First-principles data

compound & symmetry & case & method & net unpaired spin on all carbon atoms combined [electrons] & net unpaired spin on all magnesium atoms combined [electrons] & net unpaired spin on all oxygen atoms combined [electrons] & net unpaired spin on all silicon atoms combined [electrons] \\
\hline
4H-SiC & P63mc & Mg on Si's site next to O on C's site, 4H polytype, charge -1, spin 1/2, on the hexagonal site of C and the quasi-cubic site of Si, about Cs symmetry & PBEsol on HSE06 geometries & 0.30 & 0.00 & 0.03 & 0.67 \\